Computed values

ScBr$_3$ (scandium tribromide) (R$\bar{3}$), sheet, 2 layers by HSE12 → electron affinity 3.5 eV
NaAcPo$_2$ (R$\bar{3}$m), (11$\bar{2}$0) slab, 4.8 Å film by hybrid DFT (HSE06) → electron affinity 2.7 eV
KGaPo$_2$ (I4/mcm), (101) slab, 11.0 Å film by DFT (r2SCAN) → electron affinity 3.5 eV
Ba$_4$PbAt$_4$, (001) film, about 11 Å thick (on the ordered crystal's own axes), with Br for the outermost At by hybrid DFT (HSE06) → electron affinity 2.0 eV
Sr$_2$La$_2$O$_5$ (Cmce), (001) slab, 13.6 Å film by DFT (PBEsol) → electron affinity 1.3 eV
ScMoO4F (C2/m), (110) surface, 10.5 Å film by DFT (LDA) → electron affinity 5.3 eV
InSiS$_3$ (P$\bar{3}$1m), sheet, 1 layer by DFT (LDA) → electron affinity 4.5 eV
NaMnCl$_3$ (sodium manganese trichloride) (R$\bar{3}$), (10$\bar{1}$1) slab, 5.4 Å film by HSE12s → electron affinity 2.0 eV
Mg$_2$Ga$_2$S$_5$ (P$\bar{3}$m1), sheet, 2 layers by DFT (LDA) → electron affinity 4.3 eV
Na$_3$H$_2$I, (100) film, about 9 Å thick (on the ordered crystal's own axes) by hybrid DFT (HSE06) → electron affinity 1.0 eV
BaCF (C2/m), (010) surface, 6.5 Å film by DFT (r2SCAN) → electron affinity 0.7 eV
CaPbO3 (Pnma), (100) surface, 5.9 Å film by DFT (r2SCAN) → electron affinity 4.6 eV